Computed values

When Ba2CrTe7Th in Pnma is calculated with r²SCAN+rVV10, the NN Cr–Te separation is 2.77 Å, the minimum Te–Te interatomic distance is 3.10 Å, the NN Th–Te separation is 3.17 Å and the NN Ba–Te separation is 3.56 Å.
When InPtZr in P-62m is calculated with r²SCAN, the NN Pt–In separation is 2.71 Å and the NN Zr–Pt separation is 2.93 Å.
We ran r²SCAN+rVV10 on Cl2IRh in C2/m and found that its NN Rh–Cl separation is 2.35 Å and its NN Rh–I separation is 2.62 Å.
When NbMnIrGa in F-43m is calculated with r²SCAN, the NN Mn–Ga separation is 2.69 Å, the NN Nb–Ir separation is 2.69 Å and the NN Nb–Mn separation is 2.69 Å.
When EuY3 in Imm2 is calculated with r²SCAN, the NN Eu–Y separation is 3.62 Å and the minimum Y–Y interatomic distance is 3.62 Å.
When Pd3PtSn4Sr2 in P-4m2 is calculated with r²SCAN, the NN Pd–Sn separation is 2.67 Å, the NN Pt–Sn separation is 2.67 Å and the NN Sr–Pd separation is 3.52 Å.
We ran r²SCAN on As2Ge2Zr5 in Cmce and found that its minimum Ge–Ge interatomic distance is 2.66 Å and its NN Zr–As separation is 2.75 Å.
When InS4Y8 in I4/m is calculated with r²SCAN+rVV10, the NN Y–S separation is 2.69 Å and the NN Y–In separation is 3.32 Å.
We ran r²SCAN on CuSiY in I41md and found that its NN Cu–Si separation is 2.31 Å and its NN Y–Cu separation is 3.05 Å.
We ran r²SCAN+U on CuNiP2O7 in C2 and found that its NN P–O separation is 1.50 Å, its NN Ni–O separation is 1.98 Å and its NN Cu–O separation is 2.00 Å.
We ran r²SCAN+U on O12SnV6 in R-3 and found that its NN V–O separation is 1.96 Å and its NN Sn–O separation is 2.03 Å.
When BaCs2F8Np in I-4m2 is calculated with r²SCAN+U, the NN Np–F separation is 2.30 Å, the NN Ba–F separation is 2.73 Å and the NN Cs–F separation is 2.90 Å.